Simulation summary

a collision-limit estimate on r²SCAN-D4//PBE0-D3(BJ) run on gas-phase reaction AlBr3(py) → AlBr3 + pyridine, py: pyridine (remark: not checked against measurements) finished: log₁₀ of the upper-bound high-pressure-limit rate coefficient in s⁻¹ at 200 °C = 0.1, log₁₀ of the upper-bound high-pressure-limit rate coefficient in s⁻¹ at 300 °C = 3.3, log₁₀ of the upper-bound high-pressure-limit rate coefficient in s⁻¹ at 400 °C = 5.6
a collision-limit estimate on ωB97M-V//PBE0-D3(BJ) run on gas-phase reaction Ir(Me-amd)(chd) → Ir(chd) + Me-amd, Me-amd: N,N'-dimethylacetamidinato, chd: 1,3-cyclohexadiene (remark: not checked against measurements) finished: log₁₀ of the upper-bound high-pressure-limit rate coefficient in s⁻¹ at 200 °C = -32.3, log₁₀ of the upper-bound high-pressure-limit rate coefficient in s⁻¹ at 300 °C = -23.0, log₁₀ of the upper-bound high-pressure-limit rate coefficient in s⁻¹ at 400 °C = -16.5